Computed values

- amorphous InGaZnO4 with 6.9 OH per nm², O atom (in HMoO3; bonded to H and Mo; accepting an H bond from O, donating an H bond to O) of the adsorbed product of the step O-MoO2Cl* + H2O → O-MoO2(OH)* + HCl (earlier: MoO2Cl2 binds at O-H and loses Cl as HCl), coverage 0.86 per nm²: r2SCAN ΔSCF on r2SCAN+rVV10 geometries (remark: not checked against measurements; one small patch, and a learned potential made the glass; the surface is metastable, as it has a lower form; the product may have lower forms) O 1s XPS chemical shift referenced to the O atom bonded to Mo in the free MoO2Cl2 molecule -1.92 eV, initial-state contribution to the oxygen 1s chemical shift from oxygen bonded to molybdenum in MoO2Cl2 vapour -1.26 eV, electronic relaxation part of the oxygen 1s XPS shift, referenced to O attached to Mo in MoO2Cl2 vapour -0.66 eV